LAK on r²SCAN geometries run on amorphous InGaZnO4, O atom (bonded to 2 In and 1 Zn; 2.78 Å from the defect) at interstitial H (charge -1; as H on metal; nearest metals Ga at 1.6 Å, Ga at 2.1 Å, Zn at 3.3 Å, In at 3.3 Å and Ga at 3.3 Å) (remark: such values missed their lab check; a learned potential made the glass; usually not the lowest form at this charge) finished: oxygen-17 quadrupolar coupling C_Q = 3.31 MHz